r2SCAN meta-GGA gives InTi4N2S in P-6m2 an In 5s electron count per atom (filled states) of 1.2, a normalized first moment of the occupied In 5s projected density of states about E_F of -5.92 eV, an In 5p electron count per atom (filled states) of 2.3, a normalized first moment of the occupied In 5p projected density of states about E_F of -3.18 eV, a Ti 3d electron count per atom (filled states) of 2.7 and a normalized first moment of the occupied Ti 3d projected density of states about E_F of -2.86 eV.
r2SCAN meta-GGA predicts that MnRhSi in No. 189 has a Mn 3d electron count per atom (filled states) of 5.6, a normalized first moment of the occupied Mn 3d projected density of states about E_F of -3.12 eV, a Rh 4d electron count per atom (filled states) of 8.4, a normalized first moment of the occupied Rh 4d projected density of states about E_F of -3.32 eV, a Si 3p electron count per atom (filled states) of 3.1 and a normalized first moment of the occupied Si 3p projected density of states about E_F of -4.18 eV.
r2SCAN meta-GGA predicts that Ba2Pd2Zn3 in C2/m has a Ba 5p electron count per atom (filled states) of 6.0, a normalized first moment of the occupied Ba 5p projected density of states about E_F of -14.06 eV, a Pd 4d electron count per atom (filled states) of 9.6, a normalized first moment of the occupied Pd 4d projected density of states about E_F of -3.02 eV, a Zn 3d electron count per atom (filled states) of 10 and a normalized first moment of the occupied Zn 3d projected density of states about E_F of -7.28 eV.
r²SCAN+rVV10 predicts that La7Bi2SbN2 in No. 139 has a N 2p electron count per atom (filled states) of 3.8 and a normalized first moment of the occupied N 2p projected density of states about E_F of -3.42 eV.